Calculated properties

Formula & Space group & Theory & Bulk modulus [GPa] & expt. \\
\hline
Zr5N4 & I4/m & r²SCAN & 220 & - \\
tetragonal GeRu$_2$Ti & P4/mmm, tetragonal & r²SCAN & 236 & - \\
Ag3Au3Ge10P12 & R3m & r²SCAN & 77 & - \\
RuAsP & Pmn21 & r²SCAN & 180 & - \\
NaSn2S4 & R-3m & r²SCAN & 29 & - \\
monoclinic Mo$_2$O$_8$SnW & C2/m, monoclinic & r²SCAN & 204 & - \\
AgInTe2 & I-42d & r²SCAN & 42 & bulk modulus 29.6 GPa (chalcopyrite) \\
β-GaS & - & r2SCAN+rVV10 & 35 & bulk modulus 37 GPa \\
orthorhombic BaO$_4$TlV & Pnma, orthorhombic & r²SCAN & 53 & - \\
monoclinic AsPt$_6$SbTe$_2$ & P2$_1$/m, monoclinic & r2SCAN+D4 & 79 & - \\
tetragonal ordered Tc$_2$Ge$_{0.5}$Si$_{0.5}$ & P4/mmm, tetragonal & PBEsol & 284 & - \\
cubic O$_4$Sc$_3$ & Pm$\bar{3}$m, cubic & PBEsol & 194 & - \\